Computed values

crystal	symmetry	system	functional	remark	result	experiment
Mn4ZnGaC2	P-6m2	(11-20) surface, 5.7 Å film	HSE06	-	density of states within about 0.2 eV of the Fermi level 0.265 states/eV per atom; spin polarisation near the Fermi level -13.36 %; largest spin moment on one atom 3.304 μB	-
dihafnium nitride(001)	Pnnm	9.6-Å-thick slab	HSE06	-	work function 3.13 eV	-
perovskite rubidium copper trifluoride(100)	I4/mcm	8.8-Å-thick slab	HSE06	-	calculated band gap 0.00 eV	-
Ga$_3$PAs$_2$	Pm	-	LDA	doubtful: it includes the strain energy of another functional's geometry	energy of formation -0.35 eV/atom	-
fluorite calcium fluoride(311)	-	9.8-Å-thick slab	HSE06	-	surface energy 0.94 J/m2	CaF2 (Fm-3m): surface energy = 0.45 J/m² (298 K)
BaMgBiH (barium magnesium bismuth hydride)	P3m1	(11$\bar{2}$0) surface plane, 9.6-Å-thick slab	GGA-PBEsol	-	electron affinity 2.85 eV	-
CaPdPtGe$_2$ (calcium palladium platinum germanide)	I$\bar{4}$m2	neutral Pt vacancy, 25-atom simulation cell	SOGGA	-	density of states within about 0.4 eV of the Fermi level 0.492 states/eV per atom	-
D022 tantalum trialuminide	-	Nb replacing Al (site 1 of 2), on 1 of 27 sublattice sites	r2SCAN+SOC	-	density of states within about 0.4 eV of the Fermi level 0.242 states/eV per atom	-
TaSiP(100)	P4/nmm	10.2-Å-thick slab	r²SCAN	-	density of states within about 0.2 eV of the Fermi level 0.289 states/eV per atom	-
YB$_2$C	Pbam	-	r2SCAN+D3(BJ)	-	energy of formation -0.67 eV/atom	-
BaAl2S4	I422	(100) surface, 7.7 Å film	HSE06	-	mean distance to the nearest neighbour 2.391 Å; distance between the film's outermost nuclei 6.394 Å; shortest distance between two atoms 2.246 Å	-
zincblende magnesium selenide	-	Nb replacing Mg, on 1 of 27 sublattice sites	r2SCAN+rVV10	doubtful: it includes the strain energy of another functional's geometry	substitution energy 3.96 eV	-